Simulation summary

crystal, space group, functional, r2SCAN full-QHA average linear CTE at 300 K [×10⁻⁶ K⁻¹], percentage of the positive CTE contribution offset by negative-Grüneisen modes at 300 K (r2SCAN) [%]
SrGd2O4, Pnma, r²SCAN, 11.7, 0.00